Simulation summary

Crystal, Symmetry, Functional, Result
CrRh5Zn4, P4/mmm, r²SCAN + spin-orbit coupling, magnetic anisotropy constant 0.34 MJ/m³; magnetic anisotropy energy 0.29 meV per magnetic atom
CaRh2Sb2, P4/nmm, DFT (r2SCAN), resistivity times mean free path along worst axis 51.5 ×10⁻¹⁶ Ω m²
Zn₂PtNi₅, Cmmm, DFT (r2SCAN), states at the Fermi level per eV per atom of its element (Ni 3d) 0.71; states at the Fermi level per eV per atom of its element (Pt 5d) 0.32; states at the Fermi level per eV per atom of its element (Zn 3d) 0.021
Pt₅Sb₂, C2/c, DFT (r2SCAN), "electrons per atom (filled shells, Pt 5d) 9.0; band centre from the Fermi level (filled shells, Pt 5d) -3.39 eV; electrons per atom (filled shells, Sb 5s) 1.6; band centre from the Fermi level (filled shells, Sb 5s) -10.19 eV; electrons per atom (filled shells, Sb 5p) 3.1; band centre from the Fermi level (filled shells, Sb 5p) -4.58 eV"
MoP₃O₉, Cc, r²SCAN+U, mean Bader basin volume (Mo) 12.8 Å³; mean Bader basin volume (P) 2.8 Å³; mean Bader basin volume (O) 16.4 Å³
CuZr₈, I4/mmm, DFT (r2SCAN), unscreened plasma energy of free electrons 2.95 eV; least unscreened plasma energy over polarisations 2.87 eV; lowest plasmon 16.32 eV; plasmonic quality −ε1/ε2 at 633 nm 0.42; sunlight absorbed by an opaque piece 34 %; daylight through a 10 nm film 25 %
RbBaCO₃F, P-6m2, r²SCAN + spin-orbit coupling, valence spin splitting 0.00 meV; conduction spin splitting 0.00 meV
Fe₃Y₂Ge₅, Ibam, DFT (r2SCAN), states at the Fermi level 0.40 per eV per atom
Sn₄In₃, I4/mmm, DFT (r2SCAN), volume 27.1 Å³ per atom
TiZr₄N₅, I4/m, DFT (r2SCAN), plasma frequency 7.42 eV; rms Fermi velocity 8.11 ×10⁵ m/s; resistivity times mean free path 7.54 ×10⁻¹⁶ Ω m²; lowest plasma frequency 7.11 eV; highest plasma frequency 8.02 eV; resistivity times mean free path along best axis 6.71 ×10⁻¹⁶ Ω m²
EuNaCl₄, P2/c, hybrid DFT (HSE06), calculated band gap 1.96 eV
Cu12Mo3O16(SO4)5, Pm, DFT (r2SCAN), net moment 0.04 μB per atom
CoSb₂F₁₂, P-1, r²SCAN+U+rVV10, elastic constant (C44) 21.4 GPa; elastic constant (C55) 22.5 GPa; elastic constant (C66) 18.1 GPa; elastic constant (C14) -5.5 GPa; elastic constant (C15) -2.0 GPa; elastic constant (C16) 1.1 GPa
ZnRuNi₂C, P4/mmm, DFT (r2SCAN), "electrons per atom (filled shells, Ni 3d) 8.8; band centre from the Fermi level (filled shells, Ni 3d) -1.99 eV; electrons per atom (filled shells, Ru 4d) 7.3; band centre from the Fermi level (filled shells, Ru 4d) -2.72 eV; electrons per atom (filled shells, Zn 3d) 10; band centre from the Fermi level (filled shells, Zn 3d) -7.01 eV"
Y4CICl4, C2/m, r²SCAN+rVV10, volume 25.3 Å³ per atom
Zn₂Au₂Ba₃, Immm, DFT (r2SCAN), calculated band gap 0.00 eV